Simulation summary

At the harmonic transition-state theory on RPBE//rev-vdW-DF2 level, the reaction cyclo[CCHCHCHCH]* → CHCHCHCHC* on Ni/Si-terminated NiSi(010) (axes b < a < c) (remark: the surface itself rearranges) shows a log10 of the backward rate constant in s⁻¹ (300 °C) of -2.2. At the DFT (r2SCAN) level, an In atom (neighbours O at 2.13, 2.19, 2.20 and 2.37 Å; nearest metal Ga at 3.13 Å; 2.01 Å from the defect) with the most spin in its sphere at an O vacancy (charge +1; the missing O was bonded to 2 In and 1 Ga; nearest metals In at 2.0 Å, Ga at 3.1 Å, In at 3.1 Å, Ga at 3.2 Å and Ga at 3.2 Å) in amorphous indium-gallium oxide (1:1 In:Ga) (remark: a learned potential made the glass; this form is never the stable one in HSE06) shows a net s spin on the atom (in its PAW sphere) of 0.241 electrons, a net p spin on the atom (in its PAW sphere) of 0.099 electrons and a net d spin on the atom (in its PAW sphere) of -0.004 electrons. According to r2SCAN + a Boltzmann size-effect model, tetragonal WSi2 (I4/mmm) ((001) top surface, current along [100], single crystal with fully diffuse surfaces) (remark: not checked against measurements; its bulk resistivity comes from a calculation that missed its lab check) has a square-wire resistivity at 295 K (5 nm wide) of 91.4 μΩ cm, a square-wire resistivity at 295 K (10 nm wide) of 54.0 μΩ cm and a square-wire resistivity at 295 K (20 nm wide) of 34.0 μΩ cm. According to rev-vdW-DF2, SiCl3* dissociation to SiCl2* + Cl* on the CoSi2(110) surface exposing both Co and Si has a Cl-Si distance in the transition state (breaking bond) of 2.56 Å, a magnitude of the transition state's imaginary frequency (rigid slab) of 38 cm-1, a net Bader charge on the adsorbate in the transition state of -0.29 e and a zero-point correction to the forward barrier of -0.01 eV. At the hybrid DFT (HSE06) level, a single germanium vacancy near the boundary between SiO2 and (001) Si0.75Ge0.25 pseudomorphically strained to silicon (6.3 Å into the Si0.75Ge0.25 from interface 1, at a site bonded to 1 Ge + 3 Si, Fermi level at the VBM of Si0.75Ge0.25, against Ge) (remark: one site in one model; a nearby site is lower; a lower state of another sort isn't counted; not converged with the cell's size; not checked against measurements) shows a formation energy (charge -2) of 5.02 eV. At the r2SCAN ΔSCF on r2SCAN+rVV10 geometries level, an F atom (bonded to C; one of 6 alike) of intact adsorbed hexafluorobutadiene on clean Si(100)-p(2×2) surface with asymmetric dimers (coverage 0.85 per nm²) (remark: its lab check passed, but had no case like this) shows a core-level F 1s binding energy (from the vacuum level of the adsorbate-free surface, calibrated to one measured line) of 691.14 eV. At the PBE0-D3(BJ) level, gaseous CrF2 shows a dipole moment of 2.72 D, a HOMO energy of -7.40 eV, a computed HOMO-LUMO gap of 4.44 eV, a zero-point energy of 8.9 kJ/mol, a standard entropy at 298 K of 284 J/(mol K) and a harmonic wavenumber of the strongest infrared band of 741 cm-1. According to optB88-vdW//rev-vdW-DF2, SiHI on Mo(321) (remark: the same calculation in rev-vdW-DF2 missed its lab check; some starts fell apart, so it may be short-lived) has a formation energy (against SiH4(g), HI(g) and H2(g)) of -2.42 eV.